Formula & Functional & Remark & ΔE of reaction with adsorbates at infinite separation [eV] \\
\hline
elementary step Al(C$_{2}$H$_{5}$)$_{2}$Cl* + * → Al(C$_{2}$H$_{5}$)Cl* + C$_{2}$H$_{5}$* on Al-terminated Ni$_{2}$Al$_{3}$(10$\bar{1}$1) & RPBE//rev-vdW-DF2 & this method puts whole depositions too far uphill & -0.41 \\
reaction Al(MeCp)I* → AlI* + (MeCp)* on Al-terminated D023-ZrAl3(110) & r2SCAN+rVV10//rev-vdW-DF2 & this method puts whole depositions too far uphill & 0.20 \\